According to MACE-MPA-0+D3(BJ) (machine-learned potential), Ga₂PSb(100) (Pmn2₁) (d_slab = 4.1 Å) has a surface energy per unit area of 0.62 J/m^2.

At the PBE+D3(BJ) level, Ca₂N(112̄0) (R3̄m) (d_slab = 9.0 Å) (remark: doubtful: it includes the strain energy of another functional's geometry) shows a surface energy per unit area of 1.01 J/m^2.

At the PBE level, InGaSe₃(112̄0) (R3c) (d_slab = 6.8 Å) shows a surface energy per unit area of 0.13 J/m^2.

According to PBE, LaCuSbO(100) (P4/nmm) (d_slab = 6.1 Å) has a surface energy per unit area of 0.61 J/m^2.

At the rSCAN level, WGeSi(110) (I4mm) (d_slab = 11.5 Å) (remark: doubtful: it includes the strain energy of another functional's geometry) shows a surface energy per unit area of 2.12 J/m^2.

At the SCC-DFTB (tight binding) level, the (001) surface of β-tin Si (I41/amd) (7.2 Å film) shows a surface energy per unit area of 1.11 J/m^2. Measurements on Si (Fd-3m) find a surface energy of 1.24 J/m².

At the PBE level, hexagonal NiSb(112̄0) (d_slab = 3.9 Å) shows a surface energy per unit area of 0.80 J/m^2.

At the revPBE level, the (001) surface of NiWO4 (P2/c) (5.0 Å film) (remark: doubtful: it includes the strain energy of another functional's geometry) shows a surface energy per unit area of 0.77 J/m^2.

At the SevenNet-0 (machine-learned potential) level, θ-Al₂O₃(001) (C2/m) (d_slab = 21.9 Å) shows a surface energy per unit area of 1.32 J/m^2. In the lab, Al2O3 (phase not stated) shows a mean surface energy of 0.905 J/m² (polycrystal).

At the LDA level, the (001) facet of thenardite (Na₂SO₄) (d_slab = 15.6 Å) (remark: doubtful: it includes the strain energy of another functional's geometry) shows a surface energy per unit area of 0.49 J/m^2.

At the PET-MAD-S 1.6+D3(BJ) (machine-learned potential) level, alpha-SrSi₂(001) (d_slab = 4.9 Å) shows a surface energy per unit area of 0.99 J/m^2.

At the PET-OMAD-S (machine-learned potential) level, TiNb₄AlC₂(112̄0) (P6̄m2) (d_slab = 6.1 Å) shows a surface energy per unit area of 2.65 J/m^2.

At the PET-OMAD-S (machine-learned potential) level, NbPdSi(001) (Pnma) (d_slab = 14.8 Å) shows a surface energy per unit area of 2.34 J/m^2.

At the PET-OMAD-S (machine-learned potential) level, MgPb₃(112̄0) (P6̄m2) (d_slab = 3.5 Å) shows a surface energy per unit area of 0.46 J/m^2.

According to PBE, W₂CoB₂(100) (Immm) (d_slab = 6.3 Å) (remark: doubtful: it includes the strain energy of another functional's geometry) has a surface energy per unit area of 3.87 J/m^2.

According to PET-OMAD-S (machine-learned potential), the (11-20) surface of alpha-LiAlO2 (R-3m) (8.4 Å film) has a surface energy per unit area of 2.18 J/m^2.

At the PBEsol level, LiAuCuIn(110) (F4̄3m) (d_slab = 4.4 Å) shows a surface energy per unit area of 0.86 J/m^2.

According to LDA, the (110) surface of half-Heusler ScAuSn (F-43m) (6.9 Å film) (remark: doubtful: it includes the strain energy of another functional's geometry) has a surface energy per unit area of 1.60 J/m^2.

At the r²SCAN+D4 level, InF₃(112̄0) (R3̄c) (d_slab = 8.1 Å) (remark: doubtful: it includes the strain energy of another functional's geometry) shows a surface energy per unit area of 0.91 J/m^2.

According to SevenNet-l3i5+D3(BJ) (machine-learned potential), the (11-20) surface of In3Al2P2As3 (R3m) (6.2 Å film) has a surface energy per unit area of 0.82 J/m^2.

At the PBE+D4 level, NiAs-type MgTe(101̄0) (d_slab = 14.5 Å) shows a surface energy per unit area of 0.65 J/m^2.

According to r²SCAN, W₂Ag(112̄0) (P3̄m1) (d_slab = 4.6 Å) (remark: doubtful: it includes the strain energy of another functional's geometry) has a surface energy per unit area of 2.28 J/m^2.

At the PET-OMat-S+D3(BJ) (machine-learned potential) level, HfPdSi(010) (Pnma) (d_slab = 7.7 Å) shows a surface energy per unit area of 2.75 J/m^2.

According to PET-OMat-S (machine-learned potential), InGaAs₂(100) (Pmn2₁) (d_slab = 16.5 Å) has a surface energy per unit area of 0.38 J/m^2.